Calculated properties

Calculations on the band of the rock of CH3 bonded to N (mixed with the rock of CH3 bonded to C; the higher in wavenumber of 2 such; 2 modes per cell) at the reacting site after the step O-H* + O-Hf(NEtMe)3* → (O)2Hf(NEtMe)2* + HNEtMe (earlier: Hf(NEtMe)4 binds at O-H and loses NEtMe as HNEtMe) on amorphous SiO2 with 4.1 OH per nm² (1.5 nm² cell) with r²SCAN+rVV10 (remark: such values missed their lab check in r2SCAN+rVV10; one small patch, and a learned potential made the glass; the product may have lower forms) yield a harmonic vibrational frequency of the band's lowest mode of 1239 cm^-1, a maximum harmonic wavenumber among the band's modes of 1249 cm^-1, an ω_harm for an E-field along the surface normal of 1248 cm^-1 and a ν̃_harm for in-plane polarised light of 1242 cm^-1.

Calculations on the band of the wag of OH2 bonded to Zn (mixed with the rock of OH2 bonded to Zn; 4 modes per cell) on hydroxylated wurtzite ZnO(10-10), with 3.0 terminal OH, 3.0 bridging OH and 3.0 H2O per nm² (1.3 nm² cell) with r²SCAN+rVV10 (remark: such values missed their lab check in r2SCAN+rVV10) yield a harmonic vibrational frequency of the band's lowest mode of 1055 cm^-1 and a maximum harmonic wavenumber among the band's modes of 1065 cm^-1.

Calculations on the band of the rock of CH2 bonded to C and N (mixed with the rock of CH3 bonded to C; the lower in wavenumber of 2 such; 2 modes per cell) at the reacting site after the step Ge-H* + Hf(NEtMe)4 → Ge-Hf(NEtMe)3* + HNEtMe on dimerized Ge(100) slab (2×1 reconstruction, one terminal H per dimer atom) (1.3 nm² surface cell) with r²SCAN+rVV10 (remark: the product may have lower forms) yield a harmonic vibrational frequency of the band's lowest mode of 803 cm^-1 and a maximum harmonic wavenumber among the band's modes of 812 cm^-1.

Calculations on the band of the bend of SiH bonded to three Si (2 modes per cell) at the reacting site before the step O-H* + HfCl4 → O-HfCl3* + HCl on Si(100)-(2×1) with 0.5 ML OH and 0.5 ML H (one of each on every dimer, OH all on one side of the row) (1.2 nm² surface cell) with r²SCAN+rVV10 yield a harmonic vibrational frequency of the band's lowest mode of 601 cm^-1 and a maximum harmonic wavenumber among the band's modes of 621 cm^-1.

With r²SCAN+rVV10, we obtain for the band of the O-H stretch of OH bonded to Ga and In (2 modes per cell) on amorphous InGaZnO4 with 6.9 OH per nm² (1.2 nm² cell) (remark: such values missed their lab check in r2SCAN+rVV10; one small patch, and a learned potential made the glass) a harmonic vibrational frequency of the band's lowest mode of 3771 cm^-1, a maximum harmonic wavenumber among the band's modes of 3804 cm^-1, an ω_harm for an E-field along the surface normal of 3793 cm^-1 and a ν̃_harm for in-plane polarised light of 3781 cm^-1.

Calculations on the band of the torsion of CH3 bonded to Si (2 modes per cell) at the reacting site after the step SiMe3(NMe2) → SiMe3* + NMe2* on bare α-Al2O3(0001) (1.4 nm² cell) with r²SCAN+rVV10 (remark: such values missed their lab check in r2SCAN+rVV10; the product may have lower forms) yield a harmonic vibrational frequency of the band's lowest mode of 314 cm^-1 and a maximum harmonic wavenumber among the band's modes of 320 cm^-1.

Calculations on the band of the rock of NH2 bonded to Si (3 modes per cell) at the reacting site before the step N-H* + Hf(OMe)4 → N-Hf(OMe)3* + MeOH on β-Si3N4(0001) with 6.0 NH2 and 6.0 NH per nm² (1.5 nm² cell) with r²SCAN+rVV10 (remark: such values missed their lab check in r2SCAN+rVV10; less sure, as it couples to atoms that were held) yield a harmonic vibrational frequency of the band's lowest mode of 871 cm^-1, a maximum harmonic wavenumber among the band's modes of 899 cm^-1, an ω_harm for an E-field along the surface normal of 895 cm^-1 and a ν̃_harm for in-plane polarised light of 890 cm^-1.

Calculations on the band of the rock of NH2 bonded to two Hf (4 modes per cell) on aminated monoclinic HfO2(001), with 3.8 bridging NH2 and 3.8 bridging OH per nm² (1.1 nm² surface cell) with r²SCAN+rVV10 (remark: such values missed their lab check in r2SCAN+rVV10) yield a harmonic vibrational frequency of the band's lowest mode of 584 cm^-1 and a maximum harmonic wavenumber among the band's modes of 590 cm^-1.